BiPh3 adsorbed on α-cristobalite SiO2(101) with 4.9 single silanols per nm², coverage 0.61 per nm², intact | r2SCAN+rVV10 | deformation energy of the surface: 0.15 eV | deformation energy of the adsorbate: 0.08 eV | interaction energy of the deformed adsorbate and surface: -1.30 eV | nonlocal dispersion term of the adsorption energy: -0.65 eV
EtSH adsorbed on β-Si3N4(0001) with 6.0 OH and 6.0 NH per nm², coverage 0.67 per nm², intact | r2SCAN+rVV10 (remark: the surface is metastable, as it has a lower form) | deformation energy of the surface: 0.10 eV | deformation energy of the adsorbate: 0.00 eV | interaction energy of the deformed adsorbate and surface: -0.64 eV | nonlocal dispersion term of the adsorption energy: -0.26 eV
InMe3 adsorbed on 4H-SiC(0001), with one OH on each top Si atom, coverage 1.02 per nm², intact | r2SCAN+rVV10 (remark: an idealized termination) | deformation energy of the surface: 0.11 eV | deformation energy of the adsorbate: 0.09 eV | interaction energy of the deformed adsorbate and surface: -0.89 eV | nonlocal dispersion term of the adsorption energy: -0.37 eV
SiH2Cl2 on a Ge(100)-(2×1) slab whose dimer atoms each carry one H, coverage 0.78 per nm², intact | r2SCAN+rVV10 | deformation energy of the surface: 0.02 eV | deformation energy of the adsorbate: 0.01 eV | interaction energy of the deformed adsorbate and surface: -0.34 eV | nonlocal dispersion term of the adsorption energy: -0.27 eV | zero-point energy change on adsorption: 0.01 eV | highest harmonic wavenumber of the adsorbate: 2277 cm-1
OH on the fully Si–CH3 terminated Si(111) surface, coverage 0.87 per nm², intact | r2SCAN+rVV10 (remark: a bond of the surface opens) | deformation energy of the surface: 2.16 eV | deformation energy of the adsorbate: 0.01 eV | interaction energy of the deformed adsorbate and surface: -3.64 eV | nonlocal dispersion term of the adsorption energy: -0.13 eV | zero-point energy change on adsorption: 0.13 eV | highest harmonic wavenumber of the adsorbate: 3727 cm-1
B2H6 on an a-HfO2 surface with an OH density of 6.7 nm⁻², coverage 0.84 per nm², intact | r2SCAN+rVV10 (remark: one small patch, and a learned potential made the glass) | deformation energy of the surface: 0.01 eV | deformation energy of the adsorbate: 0.01 eV | interaction energy of the deformed adsorbate and surface: -0.59 eV | nonlocal dispersion term of the adsorption energy: -0.30 eV
AlMe2Cl adsorbed on W(110), with half a layer of O in threefold hollows (2×1), coverage 0.88 per nm², intact | r2SCAN+rVV10 (remark: at best metastable, as a reacted form is lower in r2SCAN+rVV10) | deformation energy of the surface: 0.29 eV | deformation energy of the adsorbate: 0.97 eV | interaction energy of the deformed adsorbate and surface: -3.15 eV | nonlocal dispersion term of the adsorption energy: -0.51 eV
Al(OMe)3 adsorbed on hydroxylated α-Al2O3(0001), with 15.3 bridging OH per nm², coverage 0.73 per nm², intact | r2SCAN+rVV10 | deformation energy of the surface: 0.59 eV | deformation energy of the adsorbate: 1.05 eV | interaction energy of the deformed adsorbate and surface: -4.34 eV | nonlocal dispersion term of the adsorption energy: -0.46 eV
N2O/r-SnO2(110) (clean), coverage 0.78 per nm², intact | r2SCAN+rVV10 | deformation energy of the surface: 0.05 eV | deformation energy of the adsorbate: 0.02 eV | interaction energy of the deformed adsorbate and surface: -0.72 eV | nonlocal dispersion term of the adsorption energy: -0.18 eV | zero-point energy change on adsorption: 0.04 eV | highest harmonic wavenumber of the adsorbate: 2383 cm-1
HNEt2 adsorbed on bare Cu(111), coverage 1.14 per nm², intact | r2SCAN+rVV10 | deformation energy of the surface: 0.10 eV | deformation energy of the adsorbate: 0.13 eV | interaction energy of the deformed adsorbate and surface: -1.32 eV | nonlocal dispersion term of the adsorption energy: -0.45 eV
NH2 adsorbate on a hydroxylated TiO2(001) anatase surface with a terminal OH coverage of 4.7 per nm², coverage 0.78 per nm², intact | r2SCAN+rVV10 (remark: the real surface's reconstruction is left out) | deformation energy of the surface: 0.37 eV | deformation energy of the adsorbate: 0.04 eV | interaction energy of the deformed adsorbate and surface: -1.10 eV | nonlocal dispersion term of the adsorption energy: -0.14 eV | zero-point energy change on adsorption: 0.12 eV | highest harmonic wavenumber of the adsorbate: 3530 cm-1
trisilylamine adsorbed on TiN(111), with a full layer of NH in the places of the next N, coverage 1.08 per nm², intact | r2SCAN+rVV10 (remark: an idealized termination) | deformation energy of the surface: 0.00 eV | deformation energy of the adsorbate: 0.05 eV | interaction energy of the deformed adsorbate and surface: -0.56 eV | nonlocal dispersion term of the adsorption energy: -0.41 eV
TiCl4 adsorbed on fluorinated bixbyite Y2O3(111), with 3.1 bridging F per nm², coverage 0.52 per nm², intact | r2SCAN+rVV10 (remark: partly dissociated, with a bond stretched by over 18%; a bond of the surface opens) | deformation energy of the surface: 5.15 eV | deformation energy of the adsorbate: 3.78 eV | interaction energy of the deformed adsorbate and surface: -11.77 eV | nonlocal dispersion term of the adsorption energy: -0.54 eV | zero-point energy change on adsorption: 0.03 eV | highest harmonic wavenumber of the adsorbate: 716 cm-1
SiMe2(NMe2)2 adsorbed on Si0.5Ge0.5(100), with OH on each dimer's Si and H on its Ge, on alternate sides of the row, coverage 0.82 per nm², intact | r2SCAN+rVV10 (remark: one random arrangement of the alloy) | deformation energy of the surface: 0.16 eV | deformation energy of the adsorbate: 0.08 eV | interaction energy of the deformed adsorbate and surface: -1.13 eV | nonlocal dispersion term of the adsorption energy: -0.40 eV
H2O2(ads) on freestanding ML-MoS2, coverage 0.72 per nm², intact | r2SCAN+rVV10 | deformation energy of the surface: 0.00 eV | deformation energy of the adsorbate: 0.01 eV | interaction energy of the deformed adsorbate and surface: -0.24 eV | nonlocal dispersion term of the adsorption energy: -0.12 eV | zero-point energy change on adsorption: 0.02 eV | highest harmonic wavenumber of the adsorbate: 3691 cm-1
atomic Cl adsorbed on hydroxylated bixbyite In2O3(111), with 3.4 bridging OH per nm², coverage 0.56 per nm² | r2SCAN+rVV10 (remark: a self-trapped state could be lower; the gap nearly closes, so it's sensitive to the cell and method) | deformation energy of the surface: 0.87 eV | interaction energy of the deformed adsorbate and surface: -2.43 eV | nonlocal dispersion term of the adsorption energy: -0.18 eV | zero-point energy change on adsorption: 0.02 eV | highest harmonic wavenumber of the adsorbate: 179 cm-1
SF4 adsorbed on Ru(0001), with a full layer of H in fcc hollows, coverage 0.99 per nm², intact | r2SCAN+rVV10 | deformation energy of the surface: 0.00 eV | deformation energy of the adsorbate: 0.00 eV | interaction energy of the deformed adsorbate and surface: -0.33 eV | nonlocal dispersion term of the adsorption energy: -0.23 eV | zero-point energy change on adsorption: 0.01 eV | highest harmonic wavenumber of the adsorbate: 841 cm-1
Ta(NMe2)5 adsorbed on bare cubic TaN(100), distorted, coverage 0.65 per nm², intact | r2SCAN+rVV10 (remark: partly dissociated, with a bond stretched by over 18%; the thin slab distorts; the surface is metastable, as it has a lower form) | deformation energy of the surface: 0.89 eV | deformation energy of the adsorbate: 3.83 eV | interaction energy of the deformed adsorbate and surface: -7.66 eV | nonlocal dispersion term of the adsorption energy: -1.44 eV